Computed values

When I-42d CuBSe2(101) on Pmc21 AlGaN2(100) [wurtzite (11-20)] is calculated with r²SCAN+rVV10 with HSE06 band edges, the valence-band edge of CuBSe2 above that of AlGaN2 is 2.03 eV and the conduction-band edge of CuBSe2 above that of AlGaN2 is -0.0147 eV.

When the La2O3(0001) [P-3m1]/Si(111) [Fd-3m] heterojunction, fit 2 is calculated with r²SCAN+rVV10 with HSE06 band edges, the valence-band edge of La2O3 above that of Si is -2.26 eV and the conduction-band edge of La2O3 above that of Si is 1.90 eV. In experiments on the interface of Si with La2O3, the valence band offset is 3 eV (in size, film, XPS) and the conduction band offset is 2.3 eV (in size, film, XPS).

We ran r²SCAN+rVV10 with HSE06 band edges on P63/mmc BN(0001) on Fm-3m Li2O(111) and found that its valence-band edge of BN above that of Li2O is -1.47 eV and its conduction-band edge of BN above that of Li2O is -2.62 eV.

When the YOF(0001) [R-3m]/Sm2O2S(0001) [P-3m1] heterojunction is calculated with r²SCAN+rVV10 with HSE06 band edges (remark: 4f levels left out), the valence-band edge of YOF above that of Sm2O2S is -0.782 eV and the conduction-band edge of YOF above that of Sm2O2S is 1.94 eV.

When the CaMg2N2(0001) [P-3m1]/CdCN2(01-12) [R-3m] heterojunction, fit 2 is calculated with r²SCAN+rVV10 with HSE06 band edges, the valence-band edge of CaMg2N2 above that of CdCN2 is 0.922 eV and the conduction-band edge of CaMg2N2 above that of CdCN2 is 0.631 eV.

We ran r²SCAN+rVV10 with HSE06 band edges on the KF(100) [Fm-3m]/Bi2O2Se(101) [I4/mmm] heterojunction and found that its valence-band edge of KF above that of Bi2O2Se is -3.73 eV and its conduction-band edge of KF above that of Bi2O2Se is 3.72 eV.

When the SrF2(111) [Fm-3m]/MoS2(0001) [P63/mmc] heterojunction is calculated with r²SCAN+rVV10 with HSE06 band edges, the valence-band edge of SrF2 above that of MoS2 is -3.60 eV and the conduction-band edge of SrF2 above that of MoS2 is 4.02 eV.

We ran r²SCAN+rVV10 with HSE06 band edges on the Ga2O3(100) [C2/m]/ScPO4(110) [I41/amd] heterojunction and found that its valence-band edge of Ga2O3 above that of ScPO4 is 1.05 eV and its conduction-band edge of Ga2O3 above that of ScPO4 is -1.49 eV.